Simulation summary

Task: estimate the rev-vdW-DF2 result for a 6-atom Mo cluster on bare monoclinic WO3(001) (unreacted with the surface) (remark: the same calculation in r2SCAN+rVV10 missed its lab check; may include a change of the surface itself; an atom lies within the surface; the flat form isn't level).
Answer: energy of the heaped or upright form less the flat-lying form -1.74 eV